Computed values

[HSE06 hybrid DFT] diamond cubic elemental silicon (No. 227), nearest-neighbor Zn_Si–Sb_Si pair, charge 0, spin 1/2, about Cs symmetry, nucleus: Si with 3 Si at 2.33 to 2.36 Å and 1 Zn at 2.40 Å, with the most spin, mean of 2 alike (remark: probably depends on the cell's size; the isotropic part lacks core polarization): Fermi-contact hyperfine coupling a for silicon-29 = -58.9 MHz, anisotropic ²⁹Si hyperfine constant b (A∥ = a + 2b) = -22.9 MHz
[HSE06 hybrid DFT] 4H-carborundum (No. 186), nearest-neighbor C_i–B_C pair, 4H polytype, charge 0, spin 1/2, on the quasi-cubic site of C, about Cs symmetry, nucleus: Si with 3 C at 1.86 to 1.87 Å and 1 B at 1.87 Å, 2.88 Å from the atom with the most spin (remark: this charge is never the stable one; the isotropic part lacks core polarization): Fermi-contact hyperfine coupling a for silicon-29 = -129 MHz, anisotropic ²⁹Si hyperfine constant b (A∥ = a + 2b) = -13.3 MHz
[HSE06 hybrid DFT] β-trisilicon tetranitride, Ti_i center, charge +2, spin 1, about S6 symmetry, nucleus: Si with 4 N at 1.72 to 1.78 Å, 3.47 Å from the atom with the most spin, mean of 6 alike (remark: the isotropic part lacks core polarization): Fermi-contact hyperfine coupling a for silicon-29 = -4.70 MHz, anisotropic ²⁹Si hyperfine constant b (A∥ = a + 2b) = -0.47 MHz